Formula  Case  Theory  Remark  ¹⁷O quadrupole coupling constant (C_Q) [MHz]
amorphous phase of In-Ga-Zn-O with 2:1:1 cation stoichiometry  O atom (bonded to 2 In and 1 Ga; 2.51 Å from the defect) at an O vacancy (charge +2; the missing O was bonded to 1 In and 2 Ga; nearest metals In at 2.1 Å, Ga at 2.6 Å, Ga at 2.7 Å, Zn at 3.2 Å and In at 3.3 Å)  HSE06 on r2SCAN geometries  such values missed their lab check; a learned potential made the glass; the sign means little, as η is near 1  5.15